Within r2SCAN, tetragonal HfTiZn [P4/nmm] is found to have an interband ε2 (0.5 eV) of 18, an interband ε2 (0.75 eV) of 25, an interband ε2 (1 eV) of 29, an interband ε2 (1.25 eV) of 22, an interband ε2 (1.5 eV) of 25 and an interband ε2 (2 eV) of 23.

Within r2SCAN, Ho5Au2Sb [I4/mcm] is found to have a plasma frequency of 2.26 eV, a rms Fermi velocity of 2.57 ×10⁵ m/s, a resistivity times mean free path of 26.8 ×10⁻¹⁶ Ω m², a lowest plasma frequency of 2.04 eV, a highest plasma frequency of 2.64 eV and a resistivity times mean free path along best axis of 21.2 ×10⁻¹⁶ Ω m².